Computed values

When MgZn5STe2Se3 (Pm) is calculated with DFT (LDA) (remark: doubtful: it includes the strain energy of another functional's geometry), the E$_{mix}$ (ref. MgZn$_{5}$SSe$_{5}$ and MgZn$_{5}$STe$_{5}$, both Pm) is 3.084 meV atom⁻¹.